Simulation summary

## LuZn [Pm-3m], on the lattice of ScZn
DFT (LDA) results
B0: 127 GPa

## La2CaSiO6 [No. 148]
DFT-r2SCAN results
remark: without LO-TO splitting
ω_max(Γ): 737 1/cm

## SnPtScLi [No. 216]
MS2 results
computed smallest direct gap: 1.435 eV

## silicon(IV) selenide [No. 122], +2.4% isotropic strain within the (001) plane
DFT-r2SCAN results
computed bandgap: 2.94 eV
experimental value: unstrained SiSe2 (phase not stated): band gap = 2.4 eV

## Hf2Sc3LuC4 [No. 5]
PET-MAD-S 1.6 (machine-learned potential) results
formation energy per atom: -0.72 eV per atom

## InFBrI [R3m]
rVV10 results
remark: without LO-TO splitting
ω_max(Γ): 249 1/cm

## Al3WTi2 [No. 164]
PET-OMAD-S (machine-learned potential) results
lowest optical-branch frequency at the BZ center (negative for an imaginary mode): 136.8 1/cm

## TaPtAl [F-43m], on the lattice of TaPtGa
HLE17 results
computed bandgap: 0.20 eV